Simulation summary

Task: estimate the HSE result for an N vacancy with added F near the interface of Si3N4 on the polar faces of GaN (1.5 Å into the amorphous Si3N4 from interface 1, the Ga face, (0001), of GaN against Si3N4) (remark: one site in one model; the defect moves or rebonds away from this site; not checked against measurements).
Answer: binding energy (positive if bound) relative to interstitial F 4.7 Å into the amorphous Si3N4 (Fermi level at the VBM of GaN) 5.16 eV, binding energy (positive if bound) relative to interstitial F 4.7 Å into the amorphous Si3N4 (Fermi level at mid-gap of GaN) 2.08 eV and binding energy (positive if bound) relative to interstitial F 4.7 Å into the amorphous Si3N4 (Fermi level at the CBM of GaN) 0.27 eV

Q: What does HSE give for an N dangling bond back-bonded to two Si with F added, near the interface of Si3N4 with the polar faces of Al0.25Ga0.75N (amorphous Si3N4 on Al0.25Ga0.75N(0001) (metal polarity), interface 1, 3.3 Å into the Si3N4) (remark: one site in one model; the defect moves or rebonds away from this site; the site was built around H, so may be tight; a lower structure may be missing; the passivant doesn't stay bonded at the defect; not checked against measurements)?
A: The binding energy (positive if bound) relative to interstitial F 4.7 Å into the amorphous Si3N4 (Fermi level at mid-gap of Al0.25Ga0.75N) is -1.00 eV and the binding energy (positive if bound) relative to interstitial F 4.7 Å into the amorphous Si3N4 (Fermi level at the CBM of Al0.25Ga0.75N) is -1.05 eV.